formula, method, E_rel (start = 0) [eV]
"Si: silicon with 1 C and 2 In added, and 2 Si removed, structure 2e474f", PBEsol, -0.17